1. baddeleyite-type hafnia, tantalum at an interstitial site, M_tot = 0 μ_B at q = +3, M_tot = 1 μ_B at q = +2: DD-r2SCAN (remark: the spin is unsure; a lower electronic state was found; the host also self-traps holes; such values missed their lab check) emission bandwidth at 0 K for hole capture by a center of charge +2 0.47 eV
2. the gas-phase reaction BiH2(NEt2) → BiH2(NHEt) + C2H4: ωB97M-V//PBE0-D3(BJ) (remark: not checked against measurements) ΔH‡ (298 K), one step 249.1 kJ/mol, ΔG‡ (298 K, 1 bar), one step 249 kJ/mol, ΔG‡ (500 K, 1 bar), one step 249 kJ/mol, ΔG‡ (700 K, 1 bar), one step 249 kJ/mol